{"formula": "tetragonal Zr₃C₂", "sg": "P4/mbm", "xc": "v2-sregTM", "density of states within about 0.2 eV of the Fermi level [states/eV per atom]": 0.589}
{"formula": "tetragonal ordered Sn₀.₈Ge₀.₂Te", "sg": "I4", "case": "under biaxial strain of +3% in the (001) plane", "xc": "WC", "calculated smallest direct gap [eV]": 0.694}
{"formula": "monoclinic Pt₂VHfSe₈", "sg": "P2/m", "case": "collinear AFM, moments changing sign from one (010) plane to the next", "xc": "rVV10", "magnetic moment [μB per atom]": 0.0}
{"formula": "tetragonal Sn₂AgNi₄Sb", "sg": "I4/mmm", "xc": "PET-OMat-S (machine-learned potential)", "remark": "without LO-TO splitting", "highest zone-center phonon [cm⁻¹]": 209}
{"formula": "tetragonal AlNaMg₂Se₄", "sg": "I4̄2m", "case": "cell parameters taken from Mg₂AgAlSe₄", "xc": "MACE-MPA-0+D3(BJ) (machine-learned potential)", "shear modulus (Hill average) [GPa]": 10.70, "Young's modulus (Hill average) [GPa]": 30.04, "elastic constant C11 [GPa]": 63.50, "elastic constant C12 [GPa]": 46.55, "elastic constant C13 [GPa]": 47.66, "elastic constant C33 [GPa]": 58.19}
{"formula": "trigonal Ti₂TaSiC₄", "sg": "P3m1", "xc": "vdW-DF3-opt2", "volume [Å³ per atom]": 13}
{"formula": "tetragonal LaBaO", "sg": "P4/nmm", "xc": "MACE-MPA-0 (machine-learned potential)", "volume [Å³ per atom]": 38}
{"formula": "cubic Cd₆SiO₈", "sg": "Fm3̄m", "case": "under an applied pressure of 2 GPa", "xc": "LAK", "calculated smallest direct gap [eV]": 0.705}
{"formula": "orthorhombic AlAg₂SrSe₄", "sg": "I222", "xc": "r²SCAN", "density of states within about 0.2 eV of the Fermi level [states/eV per atom]": 0.321}
{"formula": "monoclinic Rh₂Y₅O₁₂", "sg": "C2/m", "case": "under an applied pressure of 16 GPa", "xc": "r²SCAN", "magnetic moment [μB per atom]": 0.2}
{"formula": "orthorhombic NbTa₂ZrHfC₅", "sg": "Imm2", "case": "under biaxial strain of -1.5% in the (001) plane", "xc": "LDA", "density of states within about 0.2 eV of the Fermi level [states/eV per atom]": 0.318}
{"formula": "ZrGe2Si3N8", "sg": "Pm", "xc": "MACE-MPA-0 (machine-learned potential)", "remark": "without LO-TO splitting", "highest zone-center phonon [cm⁻¹]": 895}
{"formula": "trigonal ordered BaAl₀.₅Ga₀.₅SnH", "sg": "P3m1", "xc": "r²SCAN", "formation energy [eV per atom]": -0.6}
{"formula": "monoclinic Bi₆S₂Te₇", "sg": "C2/m", "case": "under biaxial strain of -3% in the (100) plane", "xc": "r²SCAN+D3(BJ)", "lattice constant a [Å]": 22.04, "lattice constant b [Å]": 4.183, "lattice constant c [Å]": 13.85, "density [g/cm³]": 7.310, "mean distance to the nearest neighbour [Å]": 2.944, "shortest distance from Bi to its first shell of neighbours [Å]": 2.724}
{"formula": "trigonal Pb₃VHfS₁₀", "sg": "P3m1", "case": "cell parameters taken from HfVSn₃S₁₀", "xc": "HSE06+D3(BJ)", "magnetic moment [μB per atom]": 0.1}
{"formula": "YGe2", "sg": "P6/mmm", "xc": "BLYP", "density of states within about 0.2 eV of the Fermi level [states/eV per atom]": 0.509, "mean Fermi velocity [10⁵ m/s]": 6.264}
{"formula": "rhombohedral Cd₆PbS₃Se₄", "sg": "R3m", "xc": "PET-OMAD-S (machine-learned potential)", "lowest optical phonon at the zone centre (negative if imaginary) [cm⁻¹]": 30.58}
{"formula": "Fe6CoSi7", "sg": "P4/mmm", "xc": "PET-OMat-S (machine-learned potential)", "lowest optical phonon at the zone centre (negative if imaginary) [cm⁻¹]": 68.50}
{"formula": "trigonal V₂SnHf₂Se₁₀", "sg": "P3̄m1", "xc": "LDA", "density of states within about 0.4 eV of the Fermi level [states/eV per atom]": 0.467, "spin polarisation near the Fermi level [%]": 43.81, "shear modulus (Hill average) [GPa]": 25.65, "Young's modulus (Hill average) [GPa]": 63.70, "elastic constant C11 [GPa]": 109.5, "elastic constant C12 [GPa]": 25.90}
{"formula": "orthorhombic Pt₂CoMo", "sg": "Pmm2", "case": "spin spiral with a rotation angle of 90°", "xc": "HSE", "magnetic moment [μB per atom]": 0.0}
{"formula": "hexagonal Sn₂Pd₆Sc", "sg": "P6̄2m", "xc": "GGA-PBEsol", "volume [Å³ per atom]": 16}
{"formula": "hexagonal In₂Ir₃Sr", "sg": "P6/mmm", "xc": "r²SCAN", "density of states within about 0.2 eV of the Fermi level [states/eV per atom]": 0.561}
{"formula": "hexagonal Al₃PtTiTa", "sg": "P6₃mc", "xc": "rSCAN", "density of states within about 0.4 eV of the Fermi level [states/eV per atom]": 0.655}
{"formula": "tetragonal GaFeSc₂C", "sg": "P4/mmm", "xc": "r²SCAN+rVV10", "formation energy [eV per atom]": -0.5}
{"formula": "monoclinic TiMoSe₄", "sg": "C2/m", "case": "cell parameters taken from HfTiSe₄", "xc": "rev-vdW-DF2", "magnetic moment [μB per atom]": 0.1}
{"formula": "cubic GdCd₂", "sg": "Fd3̄m", "xc": "GGA-PBEsol", "density of states within about 0.2 eV of the Fermi level [states/eV per atom]": 1.066, "spin polarisation near the Fermi level [%]": 20.02, "largest spin moment on one atom [μB]": 6.911}
{"formula": "PuSi3", "sg": "P4/mmm", "xc": "r²SCAN-L", "calculated band gap [eV]": 0.0}
{"formula": "Ge5Se4Te", "sg": "I4/mmm", "xc": "PET-OMat-S (machine-learned potential)", "formation energy [eV per atom]": -0.2}
{"formula": "trigonal NbTa₅", "sg": "P3̄m1", "xc": "SCAN", "density of states within about 0.2 eV of the Fermi level [states/eV per atom]": 1.275}
{"formula": "β2-UNa₂F₆", "xc": "HSE", "calculated band gap [eV]": 3.4}
{"formula": "hexagonal Ga₂Mo", "sg": "P6₂22", "case": "+1.5% (0001) biaxial strain, out-of-plane dimension fixed", "xc": "PET-OMat-S (machine-learned potential)", "energy relative to the unstrained cell [meV/atom]": 7.149, "mean in-plane stress, positive in tension [GPa]": 4.108}
{"formula": "monoclinic Ni₈IrTa₂", "sg": "C2/m", "xc": "optPBE-vdW", "density of states within about 0.4 eV of the Fermi level [states/eV per atom]": 0.999}